r²SCAN gives neutral gallium on the lithium site (next to 7 Ga and 7 Li) in Li3Ga2 in R-3m (35-atom supercell, Ga-rich conditions) (remark: doubtful: it includes the strain energy of another functional's geometry) a formation energy E_f of 0.19 eV. MACE-MPA-0 (machine-learned potential) gives Al2InGaN2As2 in Cmm2 (remark: doubtful: it relaxed to a cell whose proportions differ from the given one's by over 8%) a B0 of 89 GPa. GGA-PBEsol gives the ordered Zr0.5Ti0.5Si(100) surface in Pmn2_1 (7.5 Å thin film) an electronic DOS in a window of about ±0.2 eV centered on the Fermi energy of 0.599 states/eV per atom. GGA-PBE predicts that the TiTaSi2(11-20) surface in R-3m (3.6 Å thin film) has a vacuum work function of 4.40 eV. MACE-MPA-0+D3(BJ) (machine-learned potential) gives a neutral vacant lithium site (2-fold site) in LiH2OBr in Cmcm (40-atom supercell, referenced to the pure elements) a formation energy E_f of 4.04 eV. rSCAN gives the (100) surface of WMoN in I-4m2 (6.3 Å film) an electronic DOS in a window of about ±0.2 eV centered on the Fermi energy of 0.562 states/eV per atom. SCAN gives neutral tin on the zinc site in Ag6ZnSn in Pmm2 (periodic cell with 32 atoms) an electronic DOS in a window of about ±0.4 eV centered on the Fermi energy of 0.266 states/eV per atom. rev-vdW-DF2 predicts that InGaSe2 in R3m (under -1.6% of biaxial strain in the (0001) plane (on the ordered crystal's own axes)) has a computed largest Eg near the Fermi energy of 0.545 eV and a computed energy separation between the highest filled and lowest empty states of 0.545 eV. GGA-PBE predicts that Ca6As3Br2Cl in P31m (remark: doubtful) has an electron band mass of 0.75 m_0. DFT-LDA predicts that the Ta5NbC3N3(010) surface in Amm2 (13.6 Å thin film) has a vacuum work function of 4.77 eV. GGA-PBEsol predicts that the LuY(10-10) surface in R-3m (4.0 Å thin film) has a specific surface energy of 1.26 J m⁻². PET-OMat-S (machine-learned potential) predicts that Fe2PtPd in I4/mmm has a volume of 13.1 Å³ per atom. DFT-LDA gives the C2Si(11-20) surface in P3m1 (5.9 Å thin film) an electron affinity χ of 5.02 eV. PET-OMat-S (machine-learned potential) gives the orthorhombic diiron nitride(001) surface (9.5 Å thin film) a specific surface energy of 1.71 J m⁻². GGA-PBEsol gives the ordered Hf0.5Zr0.5N(100) surface in Pmmn (4.7 Å thin film) a vacuum work function of 3.74 eV. GGA-PBE predicts that the LuNi2Ge2(100) surface in I4/mmm (4.0 Å thin film) has a specific surface energy of 1.29 J m⁻². GGA-PBEsol predicts that the Ta2Nb2CN3(010) surface in C2/m (6.0 Å thin film) has a specific surface energy of 3.09 J m⁻². GGA-PBEsol predicts that a neutral Al-on-In antisite (site 2 of 2) in In2AlGaS6 in R3 (30-atom cell, from the pure elements) (remark: doubtful) has a formation energy E_f of -1.24 eV. GGA-PBE predicts that Fe2Co in Fmmm has a total magnetic moment per atom of 2.28 μB per atom. PBEsol+D3 predicts that the ordered Cd0.25Zn0.75O(11-20) surface in P3m1 (6.7 Å thin film) has an electron affinity χ of 4.52 eV. GGA-PBEsol predicts that aluminum on the tin site in ordered Hf0.5Zr0.5Ge0.5Sn0.5O4 in I-4 (1/4 substitution) has a length of lattice vector a of 4.955 Å, a c-axis lattice parameter of 10.49 Å, a mean distance between the dopant and its 4 nearest neighbours of 1.836 Å and a relative change in mean atomic volume of -1.185 %. r²SCAN gives a neutral Zr vacancy (site 4 of 4) in HfZr7N8 in C2/m (32-atom cell, from the pure elements) (remark: doubtful) a formation energy E_f of 2.29 eV. PBE+D3 gives In7As6Sb in I-4m2 a computed energy separation between the highest filled and lowest empty states of 0.000 eV. PBE+D3(BJ) predicts that an atomically thin sheet of W2MoS5Se in Cm (1 ML) (remark: doubtful) has an E_vac − E_VBM of 5.74 eV. r²SCAN predicts that gallium on the tin site in hexagonal Mn3Sn (1/6 substitution) has a length of lattice vector a of 5.726 Å, a c-axis lattice parameter of 4.586 Å, a mean distance between the dopant and its 12 nearest neighbours of 2.807 Å and a relative change in mean atomic volume of -2.000 %. r²SCAN gives a (110) slab of SrAg2 (~8 Å thick, outermost Ag replaced by Zn) (remark: doubtful) an electronic DOS in a window of about ±0.2 eV centered on the Fermi energy of 0.456 states/eV per atom. GGA-PBE predicts that neutral hafnium on the niobium site in ordered Hf0.5Zr0.5NbO4 in P422 (periodic cell with 24 atoms) (remark: doubtful) has an electronic DOS in a window of about ±0.4 eV centered on the Fermi energy of 0.422 states/eV per atom. HSEsol predicts that the SnSi5(11-20) surface in P3m1 (d_slab = 4.0 Å, hydrogen termination) has a computed band gap of 2.74 eV. DFT-LDA predicts that Pb substituting for Ga in wurtzite GaN in P63mc (1 in 18) has a cell spin magnetic moment of 0.906 Bohr magnetons and a largest atomic spin magnetic moment of 0.122 Bohr magnetons. GGA-PBEsol predicts that the PbSnSTe(11-20) surface in R3m (8.6 Å thin film) has an average distance from each atom to its closest neighbor of 2.744 Å, a distance between the top and bottom atomic planes of the slab of 6.628 Å and a smallest interatomic separation of 2.624 Å. rev-vdW-DF2 gives a sheet of PbGeCTe in P3m1 (3 layers) an electronic DOS in a window of about ±0.2 eV centered on the Fermi energy of 0.246 states/eV per atom. HSE06@PBE predicts that neutral selenium on the tellurium site (next to 3 W) in ordered W0.5Mo0.5Se1.5Te0.5 in P3m1 (periodic cell with 36 atoms) has a computed largest Eg near the Fermi energy of 0.993 eV and a computed energy separation between the highest filled and lowest empty states of 0.993 eV.